DFT results

KScS2 [R-3m] by HSE06, on the structure from r2SCAN => electronic contribution to the relative permittivity at the HSE06 level 4.79
HgHSO4 [P-1] by HSE06+D3 => volume per atom 14.2 Å³/atom
Y2ThRh9H3 [P-3m1] by r2SCAN meta-GGA => magnetization M 0.00 μ_B/atom
LaYO3 [R3c], temperature: 300 by Boltzmann equation in PET-MAD, on a structure that the potential relaxed and DFT didn't => wave-like tunneling fraction of κL at 300 K from the Boltzmann transport equation with a machine learning potential 4 %, four-phonon scattering rate normalized to the total rate for heat-carrying phonons at 300 K (BTE with MLP force constants) 4 %, phonon mean-free-path at a normalised accumulated thermal conductivity of 0.5 at 300 K (Peierls–Boltzmann equation, ML interatomic potential) 96.0 nm
LiCl3·2H2O [P2/m] by r2SCAN+rVV10 => formation energy from the elements -1.08 eV per atom
LaBrCl [I4mm] by r2SCAN+rVV10 => formation energy from the elements -2.28 eV per atom
Ni3CoO4 [I4/mmm] by r2SCAN+U => site magnetic moment (max.) 2.58 μB, saturation magnetisation μ_0M_s 0.00 T, min(E_non-FM) − EFM -98 meV per magnetic atom
Pb2TeI2 [R-3m], temperature: 300, bands: hse06, carriers: holes, doping: 19 by perturbation theory (r2SCAN) => high-frequency dielectric constant used as input to AMSET 8.8
Cs2Zn3GaSb4 [C222] by r2SCAN+rVV10 => calculated density 5.59 g/cc, E_compound − E_competing phases 4 meV per atom, atomization energy per atom 2.44 eV per atom, Fermi-level density of states 0.23 per eV per atom
B2 LiPd by phonons alone in r2SCAN, at 300 K => r2SCAN electron mean free path at 300 K 41.7 nm
Rb2Te5 [C2/m] by r2SCAN+rVV10 => volume per atom 38.9 Å³/atom
Na4Bi2Te [C2/m] by r2SCAN+rVV10 => calculated density 5.09 g/cc, E_compound − E_competing phases 46 meV per atom, atomization energy per atom 2.38 eV per atom, Fermi-level density of states 0.15 per eV per atom